Compound	Symmetry	System	Theory	Calculated E_gap [eV]
L10 NiFe	P4/mmm	+3% uniaxial strain along [100]	HSE06 hybrid DFT	0.00
Cu4PdSc	No. 216	-	r²SCAN+rVV10	0.00
WMn2	No. 12	-	HSE06 hybrid DFT	0.00
ordered ScSe0.5Te0.5	No. 160	-	r2SCAN meta-GGA	0.00